Computed values

## Ti2CuGe (space group P4/mmm), using the Ti2CuSn cell parameters
HSE12s results
electronic DOS in a window of about ±0.2 eV centered on the Fermi energy: 0.665 states/eV per atom
average electron speed at the Fermi level: 3.382 10⁵ m/s